Simulation summary

Q: What does r²SCAN+rVV10 give for a-B2O3–SiO2 (34.2 mol% B2O3, 65.8 mol% SiO2) (remark: a learned potential made the glass)?
A: The electronic dielectric constant is 2.14 and the ε_static is 3.65.

Q: What does r²SCAN+rVV10 give for amorphous Ge31Si27B23P19 oxide (remark: a learned potential made the glass; the cells have voids)?
A: The electronic dielectric constant is 2.35 and the ε_static is 4.78.

Q: What does r²SCAN+rVV10 give for amorphous In43Ga40Zn17 oxide (remark: a learned potential made the glass)?
A: The electronic dielectric constant is 4.13 and the ε_static is 14.7.

Task: estimate the r²SCAN+rVV10 result for a-SnO2–Ga2O3–ZnO (55.8 mol% SnO2, 21.2 mol% Ga2O3, 23 mol% ZnO) (remark: a learned potential made the glass).
Answer: electronic dielectric constant 4.08 and ε_static 13.7

Q: What does r²SCAN+rVV10 give for a-HfO2-SiO2 (molar ratio 78:22) (remark: a learned potential made the glass)?
A: The electronic dielectric constant is 3.83 and the ε_static is 15.6.

Q: What does r²SCAN+rVV10 give for amorphous Sn38Zn36Ga26 oxide (remark: a learned potential made the glass)?
A: The electronic dielectric constant is 4.10 and the ε_static is 13.9.

Task: estimate the r²SCAN+rVV10 result for a-Hf0.91Zr0.09O0.88N0.75 (remark: a learned potential made the glass).
Answer: electronic dielectric constant 5.97 and ε_static 25.8

Task: estimate the r²SCAN+rVV10 result for a-Si0.78Y0.22O0.37N1.01 (remark: a learned potential made the glass).
Answer: electronic dielectric constant 4.06 and ε_static 11.3